formula & symmetry & system & theory & remark & EA [eV] \\
\hline
Zr$_4$YO$_9$ & P1 & (1 0 $\bar{1}$) surface plane, terminated by 4 O over Zr, from the bulk band edges & r²SCAN & - & 2.58 \\
huntite-type HoAl$_3$B$_4$O$_{12}$ & - & (11$\bar{2}$3) surface plane, terminated by 3 O over B, from the bulk band edges & r²SCAN & 4f levels left out & 1.33 \\
Bi$_3$SbS$_6$ & P2$_1$/m & (1 0 $\bar{2}$) surface plane, terminated by S over SbS, from the bulk band edges & r2SCAN+rVV10 & - & 4.62 \\
C$_4$H$_{12}$N$_2$O$_6$V$_2$ & P2$_1$/c & (1 0 1) surface plane, terminated by a half layer of O$_2$H$_2$ over H (out of VCNH), H (out of COH$_3$), COH$_2$ (out of COH$_3$), VCN (out of VCNH), a half layer of O$_2$H$_2$ and O$_2$H$_2$, from the bulk band edges & HSE & - & 2.99 \\
HfZnSr$_2$S$_5$ & Cmc2$_1$ & (1 0 0) surface plane, terminated by a half layer of HfZnSr2S5 over HfZnSr2S5, from the bulk band edges & HSE & - & 3.61 \\
Ga$_3$Ru & P4$_2$/mnm & (0 0 1) surface plane, terminated by Ga over Ga, from the bulk band edges & r²SCAN & - & 3.63 \\
Ag2Cu2TeO6 & C2/m & (001) surface, ending in half a plane of Ag over 2 O, from the bulk band edges & r²SCAN & - & 2.96 \\
cuprorivaite (CuCaSi$_4$O$_{10}$) & - & (0 0 1) surface plane, terminated by a half layer of Ca over CuO$_4$, from the bulk band edges & HSE & - & 1.27 \\
ordered W$_{0.25}$Mo$_{0.75}$S$_2$ & P$\bar{6}$m2 & (0001) surface plane, terminated by S over Mo, S, S, Mo, S, S and Mo, from the bulk band edges & r2SCAN+rVV10 & - & 4.43 \\
Ag3(NO3)2(N3) & Cmc21 & (010) surface, ending in 2 O over Ag, from the bulk band edges & HSE & - & 3.04 \\
GaInAg$_2$O$_4$ & P$\bar{3}$m1 & (11$\bar{2}$0) surface plane, terminated by GaInAg2O4 over GaInAg2O4, from the bulk band edges & r²SCAN & - & 4.41 \\
BaAgSeF & P4/nmm & (102) surface, ending in AgF over Se, from the bulk band edges & r²SCAN & - & 2.48 \\
Cr$_2$MgO$_4$ & Cmcm & (1 3 0) surface plane, terminated by O over Mg, from the bulk band edges & r2SCAN+U & - & 1.75 \\
ordered Cd$_{0.5}$Zn$_{0.5}$Se & Cm & (3 0 $\bar{1}$) surface plane, terminated by Se over Cd$_2$Zn$_2$Se$_3$, from the bulk band edges & HSE & - & 4.34 \\
MgSn2O3 & Pnma & (001) surface, ending in O over Sn, from the bulk band edges & r²SCAN & - & 3.58 \\
Sn$_4$TiO$_{10}$ & P$\bar{1}$ & (0 1 2) surface plane, terminated by 5 O over Ti$_2$Sn$_3$, from the bulk band edges & r²SCAN & - & 5.44 \\
BaGe7P12 & R-3 & (10-11) surface, ending in half a plane of Ba over Ge, from the bulk band edges & HSE & - & 3.10 \\
AgBiF4 & P4/mmm & (100) surface, ending in half a plane of BiF2 over AgF2, from the bulk band edges & HSE & - & 2.62 \\
AlCuTeSe & Cc & (0 1 0) surface plane, terminated by AlTeSe over Cu, from the bulk band edges & HSE & - & 3.47 \\
Gd2SiO5 & P21/c & (10-1) surface, ending in O over 2 O, from the bulk band edges & HSE & - & 1.02 \\
KPO$_3$NH$_3$ & P2$_1$/c & (0 1 0) surface plane, terminated by 3 O over PH$_3$, from the bulk band edges & r²SCAN & - & 1.48 \\
Al$_2$CuAgSe$_4$ & I$\bar{4}$2m & (1 0 3) surface plane, terminated by a half layer of Ag over Se, from the bulk band edges & HSE & - & 3.94 \\
Ba3SiO & Imma & (121) surface, ending in 2 Ba over Ba, from the bulk band edges & HSE & The ionisation energy lies outside the usual range, so it may be wrong & 1.19 \\
Y$_7$LaO$_{12}$ & I2$_1$2$_1$2$_1$ & (0 1 1) surface plane, terminated by Y over O, from the bulk band edges & HSE & - & 0.32 \\